First-principles data

Compound	Symmetry	System	Theory	Result
Zn2Mg3Cd3S5Se3	Cm	-	PBE	volume 24.7 Å³/atom
(110)-oriented CsCl-type AuCs surface	-	6.2 Å film	PBE	surface energy 0.12 J/m2